With HSE06 on r²SCAN geometries, we obtain for an O atom (bonded to 2 In and 2 Zn; 3.93 Å from the defect) at interstitial H (charge +1; as a hydroxyl; nearest metals Zn at 2.5 Å, Ga at 2.6 Å, Zn at 2.6 Å, In at 2.6 Å and In at 2.8 Å) in low-density a-InGaZnO<sub>4</sub> model with ρ = 4.75 g·cm⁻³ (remark: such values missed their lab check; a learned potential made the glass) a ¹⁷O NMR quadrupolar coupling parameter C_Q of 3.18 MHz.